DFT results

With the RPA on a reaction (on r2SCAN's orbitals), we obtain for Sc3Ni3Al (Cmcm) a RPA energy released on H₂ uptake of 1.91 eV per molecule.